Calculations on hexagonal CsMgCl3 [P63/mmc] (+1% biaxial strain in the (0001) plane) with DFT-PBE yield a lowest ω_opt(Γ) (< 0 if imaginary) of 27.76 1/cm and an average electronic part of the relative permittivity of 2.591. Calculations on ordered ZnS0.25Se0.75 [P-6m2] with DFT-r2SCAN yield a lowest ω_opt(Γ) (< 0 if imaginary) of -102.9 1/cm. Calculations on a free-standing 2D crystal of HfSe2 (+1.6% biaxial strain in its plane) with DFT-PBEsol yield a lowest ω_opt(Γ) (< 0 if imaginary) of 96.22 1/cm. With MACE-MPA-0 (machine-learned potential), we obtain for As5SbSe4Te5 [Cm] a lowest ω_opt(Γ) (< 0 if imaginary) of -47.52 1/cm. With PET-MAD-S 1.6 (machine-learned potential), we obtain for ordered CdSe0.5Te0.5 [P3m1] (-1.5% biaxial strain in the (11-20) plane) a lowest ω_opt(Γ) (< 0 if imaginary) of 29.68 1/cm. Calculations on 1T-PtSe2 [P-3m1] (-3% biaxial strain in the (0001) plane, other dimensions held) with optB88-vdW (remark: doubtful: it relaxed to a cell whose proportions differ from the given one's by over 8%) yield a lowest ω_opt(Γ) (< 0 if imaginary) of 168.2 1/cm. Calculations on Ag6InSn [P4/mmm] with PET-OMat-S (machine-learned potential) yield a lowest ω_opt(Γ) (< 0 if imaginary) of 43.45 1/cm. Calculations on a free-standing 2D crystal of ordered W0.5Mo0.5S2 with PET-OMat-S (machine-learned potential) yield a lowest ω_opt(Γ) (< 0 if imaginary) of 142.4 1/cm. With PET-MAD-S 1.6 (machine-learned potential), we obtain for TiSiO4 [F-43m] a lowest ω_opt(Γ) (< 0 if imaginary) of -34.59 1/cm. With MACE-MPA-0 (machine-learned potential), we obtain for ZrPtSi [Pnma] (+1.8% shear strain between [001] and [010]) a lowest ω_opt(Γ) (< 0 if imaginary) of 81.76 1/cm. With DFT-r2SCAN, we obtain for MoSi2-type Hf2Cu [I4/mmm] (+1.6% biaxial strain in the (001) plane) a lowest ω_opt(Γ) (< 0 if imaginary) of 120.7 1/cm. With PET-OMat-S (machine-learned potential), we obtain for Hf5SiN8 [R-3m] a lowest ω_opt(Γ) (< 0 if imaginary) of -53.44 1/cm. Calculations on rock-salt AgCl [Fm-3m] (-1% biaxial strain in the (111) plane) with DFT-PBE yield a lowest ω_opt(Γ) (< 0 if imaginary) of 92.29 1/cm, an average electronic part of the relative permittivity of 4.966, a polarization-averaged long-wavelength refractive index of 2.228 and an extraordinary minus ordinary refractive index of 0.018. In experiments on unstrained AgCl (Fm-3m), the electronic permittivity is 3.9 and the refractive index is 2 (rounded). With PET-MAD-S 1.6 (machine-learned potential), we obtain for ZrN [P63/mmc] a lowest ω_opt(Γ) (< 0 if imaginary) of 169.5 1/cm. Calculations on ScPb2TaO6 [Pmm2] (+1% biaxial strain in the (001) plane) with DFT-PBEsol yield a lowest ω_opt(Γ) (< 0 if imaginary) of -101.8 1/cm, an average electronic part of the relative permittivity of 6.470 and a polarization-averaged long-wavelength refractive index of 2.544. In experiments on unstrained ScPb2TaO6 (perovskite), the refractive index is 2.443 (single crystal, at 700 nm, prism critical angle). With DFT-PBE, we obtain for Ba4TeSe3 [Pm-3m] a lowest ω_opt(Γ) (< 0 if imaginary) of 47.13 1/cm, an average electronic part of the relative permittivity of 5.427, a polarization-averaged long-wavelength refractive index of 2.330 and an extraordinary minus ordinary refractive index of 0.000.